DFT results

ZnScRhO4(001) surface [Imma, #74], outermost layer half a plane of Rh2O4, subsurface Zn by r2SCAN meta-GGA -> calculated E_gap at the surface 0.40 eV
ordered Sc0.25Al0.75N [Cm, #8], point defect N(Al), site 2a at 0.49 0 0.49 by r2SCAN with HSE06 band edges -> ZPL for capture of a valence-band hole (initial charge state -1) 2.92 eV, d_FC (hole capture, initial charge state -1) 0.72 eV, avg. phonon energy (h⁺ capture at q = -1) 91 meV, Huang–Rhys factor (lower bound) for hole capture in the -1 charge state 7.9, classical activation barrier to radiationless hole capture at a centre of charge -1 1.66 eV, emission peak energy for radiative hole capture in charge state -1 2.19 eV
Ga3O3(PO4) [R3m], O vacancy, site 9b at 0.23 0.77 0.2 by DD-RSH-CAM (remark: further charges may be stable) -> E(+2/0) - E_VBM 4.83 eV, E_CBM - E(+2/0) 2.60 eV
LaRhPd(101) surface [Imma, #74], outermost layer La, subsurface Rh2Pd by r2SCAN meta-GGA -> work function 1.87 eV